In5Al2Sb7 [I-4m2], on the lattice of Ga5Al2Sb7 by HSE06 -> calculated direct gap E<sub>g</sub>,dir 1.131 eV
potassium barium phosphide KBaP [No. 216], under biaxial strain of -2.4% in the (110) plane by QSGW -> calculated direct gap E<sub>g</sub>,dir 2.495 eV